Calculated properties

Compound; Space group; Theory; Remark; Absorption threshold for vertical transitions at α = 1 μm⁻¹ [eV]; Computed absorption onset relative to the band gap [eV]; Absorption threshold for vertical transitions at α = 10 μm⁻¹ [eV]; Direct optical absorption coefficient α at λ = 589 nm [per μm]; Ideal solar cell efficiency for a 0.5 μm thick absorber with direct absorption only [%]
Pb2CN2Br2; C2/m; r2SCAN+rVV10 shifted to the HSE06 gap; -; 3.76; 0.62; 4.04; 0.00; 1.0
Y3LaO6; C2; r2SCAN shifted to the HSE06 gap; -; 5.37; 0.18; 6.13; 0.00; 0.0
BeTlKBr4; P2_1/m; r2SCAN+rVV10 shifted to the HSE06 gap; -; 5.29; 0.13; 5.35; 0.00; 0.0
ErHoO2Se; P2_1/m; r2SCAN shifted to the HSE06 gap; 4f levels left out; 3.91; 0.13; 4.55; 0.00; 0.1
Rb2GeB4O9; P2_1; r2SCAN shifted to the HSE06 gap; -; 6.66; 0.63; 7.96; 0.00; 0.0
Co2ZnBaF8; P-1; r2SCAN+U shifted to the HSE06 gap; -; 4.98; 0.28; 7.31; 0.00; 0.0
ordered CsSr0.5Ca0.5F3; P4/mmm; r2SCAN shifted to the HSE06 gap; -; 8.85; 0.18; 9.72; 0.00; 0.0
CuPdO2; Pmna; r2SCAN shifted to the HSE06 gap; -; 3.14; 0.22; 3.16; 0.00; 2.9
MgCs2Se2; Ibam; r2SCAN+rVV10 shifted to the HSE06 gap; -; 3.77; 0.45; 4.36; 0.00; 0.3
ErSrRbBr6; P-31c; r2SCAN+rVV10 shifted to the HSE06 gap; 4f levels left out; 6.00; 0.02; 6.06; 0.00; 0.0
RbEu2I5; P21/c; r2SCAN+rVV10 shifted to the HSE06 gap; -; 3.68; 0.16; 4.06; 0.00; 0.7
Zn2TeF8; C2/m; r2SCAN shifted to the HSE06 gap; -; 4.52; 0.65; 4.70; 0.00; 0.0
AuKI2; R-3m; r2SCAN+rVV10 shifted to the HSE06 gap; -; 4.57; 0.52; 5.05; 0.00; 0.0
Ca2CsCl5; Immm; r2SCAN+rVV10 shifted to the HSE06 gap; -; 6.78; 0.65; 7.40; 0.00; 0.0
K2PbC2O6; R-3m; r2SCAN shifted to the HSE06 gap; -; 4.85; 0.27; 4.93; 0.00; 0.0
Ca2MnO3Cl; P4/nmm; r2SCAN+U+rVV10 shifted to the HSE06 gap; -; 3.76; 0.87; 4.50; 0.00; 0.6
C8H8CdN4S2; C2/c; r2SCAN+rVV10 shifted to the HSE06 gap; -; 4.51; 0.14; 4.63; 0.00; 0.0
C6H7ClN2O3; P21/c; r2SCAN+rVV10 shifted to the HSE06 gap; -; 3.19; 0.05; 4.32; 0.00; 2.7
C28H29ClCuN3O4; P1; r2SCAN+rVV10 shifted to the HSE06 gap; -; 3.60; 0.01; 4.22; 0.00; 0.8
C6H4Cl2CuN2; P2_1/c; r2SCAN+rVV10 shifted to the HSE06 gap; -; 3.35; 0.35; 4.21; 0.00; 1.2
TmVO3; Pnma; r2SCAN+U shifted to the HSE06 gap; 4f levels left out; 3.03; 0.14; 3.27; 0.00; 3.5
C17H18N2O3; P-1; r2SCAN+rVV10 shifted to the HSE06 gap; -; 3.32; 0.09; 3.32; 0.00; 2.1
FeRbCl3; C2/c; r2SCAN+U shifted to the HSE06 gap; -; 3.64; 0.02; 5.30; 0.00; 0.2
thortveitite-type Mn2P2O7; C2/m; r2SCAN+U shifted to the HSE06 gap; -; 6.15; 0.78; 7.31; 0.00; 0.0